Formula  System  Functional  Remark  Mixing enthalpy ΔH_mix with respect to BN and AlN in the same 2D structure [meV atom⁻¹]
AlBN2  sheet  rSCAN  doubtful: it includes the strain energy of another functional's geometry  304.9